{"formula": "rhombohedral TaBSe", "sg": "R3̄m", "xc": "r²SCAN+rVV10, quasi-harmonic to first order", "αc (300 K, r²SCAN) [×10⁻⁶ K⁻¹]": 7.5}
{"formula": "CuGaGeTe4", "sg": "I-4", "xc": "r2SCAN meta-GGA", "density ρ [g/cm^3]": 5.74, "decomposition energy (negative if stable) [meV atom⁻¹]": -6, "cohesive energy of the solid [eV atom⁻¹]": 3.04}